First-principles data

LAK predicts that VNbO<sub>4</sub> (C2/c, monoclinic) (remark: doubtful: it includes the strain energy of another functional's geometry) has an energy relative to the P-421m phase of 81.85 meV/atom.